HSE06 gives Ag substituting for Cu in Ca2AuCu (space group P4/mmm) (1 in 8) a substitutional energy of -0.46 eV. HSE06 gives a substitutional As impurity at the P site (next to 6 Rh and 3 Ti) in TiRhP (space group P31m, No. 157) (substituted fraction x = 1/9) a substitutional energy of 0.81 eV. rev-vdW-DF2 gives Ru substituting for Pt (site 1 of 3) in Pt3Al (space group P4/mbm) (1 in 24) (remark: doubtful: it includes the strain energy of another functional's geometry) a substitutional energy of 1.20 eV. PBEsol predicts that a substitutional P impurity at the O site (site 1 of 3) in NaH3N2C2O3 (space group P21/m, No. 11) (substituted fraction x = 1/12) has a substitutional energy of 3.96 eV. HSE06 predicts that a substitutional Bi impurity at the Te site in K3TeH (space group Pm-3m, No. 221) (substituted fraction x = 1/8) (remark: doubtful: it includes the strain energy of another functional's geometry) has a substitutional energy of 2.74 eV. r²SCAN predicts that a substitutional Ni impurity at the Cu site in CuGa5 (space group I4/mcm, No. 140) (substituted fraction x = 1/4) has a substitutional energy of -1.11 eV. MS-PBEl gives a substitutional Pb impurity at the Sn site (site 2 of 2) in CaPd12Sn3 (space group P4/mmm, No. 123) (substituted fraction x = 1/6) (remark: doubtful: it includes the strain energy of another functional's geometry) a substitutional energy of 1.09 eV. r²SCAN predicts that a substitutional Cd impurity at the Sc site in MgScNO (space group P4/mmm, No. 123) (substituted fraction x = 1/8) has a substitutional energy of 6.69 eV. AM05 predicts that Ga substituting for Al in IrCuAl2 (space group Fm-3m) (1 in 16) (remark: doubtful: it includes the strain energy of another functional's geometry) has a substitutional energy of 0.70 eV. BLYP predicts that a substitutional Cd impurity at the Si site in sinoite (Si2N2O) (substituted fraction x = 1/16) (remark: doubtful: it includes the strain energy of another functional's geometry) has a substitutional energy of 8.22 eV. r2SCAN+rVV10+SOC gives Cl substituting for Se (site 2 of 3) in Y6AsSe5 (space group C2/m) (1 in 15) (remark: doubtful: it includes the strain energy of another functional's geometry) a substitutional energy of 1.25 eV. r2SCAN+D3(BJ) gives a substitutional Te impurity at the Br site in a sheet of Sr2SeBr2 (substituted fraction x = 1/14) a substitutional energy of 3.37 eV. PET-OMAD-S (machine-learned potential) gives a substitutional As impurity at the Se site (next to 6 Pb) in MgPb5SSe5 (space group P2/m, No. 10) (substituted fraction x = 1/10) a substitutional energy of 1.28 eV. HSE06 gives a substitutional Ti impurity at the Nb site in anti-NiAs-type NbN (substituted fraction x = 1/18) (remark: doubtful: it includes the strain energy of another functional's geometry) a substitutional energy of -0.88 eV. SevenNet-0 (machine-learned potential) predicts that a substitutional Ir impurity at the Co site in Be4CoAl (space group F-43m, No. 216) (substituted fraction x = 1/8) has a substitutional energy of -0.92 eV. PBEsol gives Ta substituting for Sn (site 1 of 2) in Ca2Sn3O8 (space group C2/m) (1 in 6) a substitutional energy of -2.52 eV. PBEsol predicts that a substitutional Zn impurity at the Cu site in chalcopyrite CuInSe2 (space group I-42d, No. 122) (substituted fraction x = 1/10) (remark: doubtful) has a substitutional energy of -0.14 eV. MACE-MPA-0 (machine-learned potential) gives Bi substituting for Rh in VRh3 (space group Pm-3m) (1 in 24) a substitutional energy of 1.72 eV. LDA predicts that a substitutional Nb impurity at the Ti site in TiCl2 (space group Fmm2, No. 42) (substituted fraction x = 1/12) (remark: doubtful: it includes the strain energy of another functional's geometry) has a substitutional energy of 2.01 eV. SOGGA gives a substitutional Na impurity at the Cd site in Cu2CdGeSSe3 (space group P1, No. 1) (substituted fraction x = 1/5) (remark: doubtful: it includes the strain energy of another functional's geometry) a substitutional energy of -0.43 eV. HSE06 gives Sn substituting for In (4-fold site) in Sr2Pd2In3 (space group C2/m) (1 in 12) a substitutional energy of -0.28 eV. r²SCAN gives a substitutional Pb impurity at the In site in InAu5Sb2 (space group P21/m, No. 11) (substituted fraction x = 1/4) a substitutional energy of 0.10 eV. r2SCAN+rVV10 predicts that a substitutional Co impurity at the Ru site in OsRuP4 (space group P2/m, No. 10) (substituted fraction x = 1/8) has a substitutional energy of 0.87 eV. PBEsol predicts that a substitutional Br impurity at the N site in rock-salt InN (space group Fm-3m, No. 225) (substituted fraction x = 1/16) has a substitutional energy of 2.58 eV. HSE06 predicts that a substitutional Ni impurity at the Cu site in LaCuO2 (space group P63/mmc, No. 194) (substituted fraction x = 1/8) (remark: doubtful: it includes the strain energy of another functional's geometry) has a substitutional energy of 0.32 eV. r²SCAN predicts that a substitutional In impurity at the Hf site in HfSnS4 (space group Imma, No. 74) (substituted fraction x = 1/4) has a substitutional energy of 4.42 eV. r²SCAN predicts that a substitutional As impurity at the S site (site 3 of 4) in W2MoVS8 (space group Imm2, No. 44) (substituted fraction x = 1/16) (remark: doubtful: it includes the strain energy of another functional's geometry) has a substitutional energy of 2.22 eV. HSE06 predicts that Hg substituting for Ag (10-fold site) in SrAgO2 (space group C2/m) (1 in 6) (remark: doubtful: it includes the strain energy of another functional's geometry) has a substitutional energy of 0.23 eV. PBEsol gives a substitutional Cd impurity at the Nb site in alpha-NbPd3 (substituted fraction x = 1/9) a substitutional energy of 0.64 eV. HSE06 predicts that a substitutional C impurity at the Ge site in ordered Hf0.5Ti4.5Ge3 (space group P312, No. 149) (substituted fraction x = 1/12) has a substitutional energy of 2.19 eV. SevenNet-0 (machine-learned potential) gives a substitutional As impurity at the Se site (site 2 of 4) in Hg5Zn2Se7 (space group P1, No. 1) (substituted fraction x = 1/14) a substitutional energy of 0.70 eV. MACE-MPA-0+D3(BJ) (machine-learned potential) predicts that a substitutional S impurity at the P site (next to 4 Al) in ordered Ga0.5Al0.5P0.5Sb0.5 (space group P-4m2, No. 115) (substituted fraction x = 1/8) has a substitutional energy of -0.52 eV.